Simulation summary

According to PBE, hexagonal SnHgBa (space group P63/mmc) has a ΔHf of -0.60 eV atom⁻¹. According to r2SCAN, rhombohedral U2BN (space group R-3m) has a crystallographic density Dx of 14.79 g/cm3, an energy relative to competing phases of 105 meV/atom, a cohesive energy of 6.35 eV atom⁻¹ and a D(EF) of 1.04 per eV per atom. According to r2SCAN+U+rVV10, FeTiF8 (space group Pmn21) has a mean atomic volume of 12.2 Å3/atom. According to PBE, NiAs-type PdTe has a net magnetic moment μ of 0.00 Bohr magnetons per atom. According to HSE06, Hf3TeSe2S3 (space group Cm) has a computed electronic band gap of 1.27 eV. At the r2SCAN level, tetragonal LiBH4 (space group I-42m) shows a computed electronic band gap of 7.53 eV. According to r2SCAN+U, monoclinic V2FeMgLiO8 (space group Cm) has a net magnetic moment μ of 0.00 Bohr magnetons per atom. According to r2SCAN+U, triclinic VNbOF5 (space group P1) has a computed electronic band gap of 0.79 eV. At the r2SCAN+rVV10 level, orthorhombic AgGd2RbS4 (space group Cmcm) shows a net magnetic moment μ of 0.00 Bohr magnetons per atom. At the r2SCAN level, hexagonal TaPaBaO6 (space group P-6c2) shows a net magnetic moment μ of 0.00 Bohr magnetons per atom. At the HSE06 level, trigonal TiTl2F6 (space group P-3m1) shows a computed direct band gap of 5.23 eV. According to PBE, trigonal Tl10SeI8 (space group P31m) has a mean atomic volume of 44.5 Å3/atom.